{"compound": "bare a-InGaZnO4", "system": "F atom (bonded to Si, and to Ga of the surface) of intact adsorbed SiF4, adsorption density 0.86 nm⁻²", "method": "PBEsol ΔSCF on r²SCAN+rVV10 geometries", "remark": "its lab check passed, but had no case like this; one small patch, and a learned potential made the glass", "F 1s XPS peak position on a binding-energy scale zeroed at the adsorbate-free surface's vacuum level and calibrated with one measured line [eV]": 691.42}
{"compound": "methylated amorphous SiO2 as a model for SiOCH, with 2.8 Si–CH3 nm⁻² and 1.4 OH nm⁻²", "system": "reaction O-H* + Ru(dmpd)2 → O-Ru(dmpd)* + Hdmpd (Ru(dmpd)2 = bis(2,4-dimethylpentadienyl)ruthenium) at a full inhibitor layer of (dimethylamino)trimethylsilane (bound by SiMe3(NMe2) + H* → SiC3H9* + C2H7N; 0.7 per nm²), 10 Pa gas pressure, 1.45 nm² cell", "method": "transition-state theory on rev-vdW-DF2//r²SCAN+rVV10", "remark": "not checked against measurements; one patch of a glass that a learned potential made; the slab may have a lower form; with estimated vibrations", "log10 of net reaction events per site per second at 150 °C, disregarding competing reactions": -13.7, "log10 of net reaction events per site per second at 250 °C, disregarding competing reactions": -11.3, "log10 of net reaction events per site per second at 350 °C, disregarding competing reactions": -9.6}